DFT results

Compound	Space group	Case	Theory	Remark	Result
beta-Ga₂O₃	-	point defect Mg_Ga, charge +1, spin 1, on the Ga site with 6 O at a mean 2.00 Å, about C1 symmetry, nucleus: O with 2 Ga at 1.90 Å and 1 Mg at 2.07 Å, 3.0 Å from the atom with the most spin	HSE06	-	principal ¹⁷O hyperfine value (smallest in size) 7.67 MHz; principal ¹⁷O hyperfine value (middle in size) 9.26 MHz; principal ¹⁷O hyperfine value (largest in size) -126 MHz; core-polarization part of the isotropic ¹⁷O hyperfine coupling 38.9 MHz
monoclinic (P21/c) ZrO2 with Lu on 18.8% of the cation sites and compensating vacancies on 4.69% of the O sites	-	stress-free, one quasi-random Zr26Lu6O61 cell	r²SCAN+rVV10	the monoclinic phase is strongly distorted	mean Born effective charge of Lu 3.82 e; mean Born effective charge of Zr 5.20 e; mean Born effective charge of O -2.59 e
Cu(111) surface, no adsorbates or surface termination groups	-	reaction WCl5 → WCl4* + Cl* (dissociative adsorption), lateral cell area of 0.88 nm²	r²SCAN+rVV10	-	W-Cl distance at the transition state (a bond that the reaction breaks) 3.20 Å; lower bound on the transition state's imaginary frequency 73 cm-1
Al₃Ni	Pnma, no. 62	complex of one Ni atom on an Al site and one Al vacancy	r2SCAN	not checked against measurements; its lowest form is Ni vacancy plus 2 × Ni on Al's site; a lower path may exist	migration volume (along b) 5.7 Å³; Vineyard attempt frequency (along b) 9.8 THz; magnitude of the saddle's imaginary frequency (along b) 3.4 THz
near-interface H interstitial in the m-HfO₂(001)/a-SiO₂ stack	-	3.4 Å deep in the amorphous SiO₂ measured from interface #2, number of bonds: 1 to O for charge +1 e, 1 to Si for charge -1 e	HSE06	one site in one model; a metastable level; this method missed its lab check; includes rebonding	mass-weighted displacement ΔQ between the charge states (0/-1) 10.6 amu^½ Å
previously adsorbate-free (110) face of rutile-structure TiO₂ in which 2 fluorine atoms take the place of each of 3.5 oxygen atoms per nm²	-	reaction O(surface) + 2 HF(g) → 2 F(surface) + H2O(g), A = 1.15 nm² per surface cell	RPBE//r²SCAN+rVV10	not checked against measurements; sensitive to the slab's thickness	mean reaction energy (from zero up to this coverage) -1.18 eV; mean reaction energy (from 2.6 per nm² up to this coverage) -0.87 eV
silanol-terminated SiO₂(101) in the α-cristobalite structure, αOH = 4.9 OH/nm² (single silanols only)	-	reaction O-Hf(NEtMe)3* + NH3 → O-Hf(NH2)(NEtMe)2* + HNEtMe (co-reactant's ligand exchange; following O-H* + Hf(NEtMe)4 → O-Hf(NEtMe)3* + HNEtMe; the grafted Hf is bonded to one O and one OH of the surface), lateral cell area of 1.63 nm²	RPBE//r²SCAN+rVV10	r2SCAN+rVV10 missed its lab check on barriers; a barrierless path may exist; a lower path may exist; other bonds change too	activation barrier (from the adsorbed state) 1.41 eV; transition-state energy (relative to the separated reactants) 1.12 eV; reverse barrier (from the adsorbed products) 0.99 eV
Ge-substituted SnO₂ (P42/mnm, Sn-site dopant fraction x = 4.17%, N_Ge = 1.1×10²¹ cm⁻³)	-	neutral dopants on a regular lattice, r2SCAN cell of the dopant-free crystal, SOC off	TASK on r²SCAN geometries	not checked against measurements	band velocity relative to the undoped band's (corrected for the array's band folding, conduction band, at the level that one electron per dopant would reach) 1.01; spectral weight kept by the unfolded band (conduction band, at the level that one electron per dopant would reach) 99 %; share of the band on Ge (conduction band, at the level that one electron per dopant would reach) 2.6 %; share of the band on the replaced atom before doping (conduction band, at the level that one electron per dopant would reach) 2.3 %